titanium molybdenum nitride (TiMoN₂) (space group Pmmn), isolated Be solute atom by DFT (r2SCAN) -> N-site substitutional solution enthalpy of Be 3.50 eV, heat of solution of beryllium on the nitrogen sublattice at the solubility limit 4.97 eV, relaxation volume of Be on the N site 4.4 Å³
Ge1 N2 Ti3 (space group P6₃/mmc), isolated Be solute atom by DFT (r2SCAN) -> N-site substitutional solution enthalpy of Be 2.34 eV, heat of solution of beryllium on the nitrogen sublattice at the solubility limit 2.71 eV, relaxation volume of Be on the N site 7.1 Å³